Computed values

MgZnSn2O6 (space group Cm) / rigid-ion Morse (force field) (remark: without LO-TO splitting) / maximum zone-center phonon frequency (no LO-TO splitting) 763 1/cm